DFT results

At the PBE level, the (11-20) surface of Al4P2S3 [P-6m2] (11.3 Å film) shows a work function Φ of 4.87 eV.
According to MACE-MPA-0 (machine-learned potential), Ni3GeSi2 [Pmmn] (remark: without LO-TO splitting) has a highest Γ-point phonon frequency of 335 cm^-1.
At the rVV10 level, Sb substituting for Te (site 4 of 4) in Mo3ReTe8 [Pmm2] (12.5% Sb) shows an electronic DOS in a window of about ±0.4 eV centered on the Fermi energy of 0.540 states/eV per atom.
According to PBEsol, a film, in (11-20) orientation, of KBiS2 (potassium bismuth sulfide) (about 10 Å thick, with Rb for the outermost K) has an E_vac − E_VBM of 4.16 eV.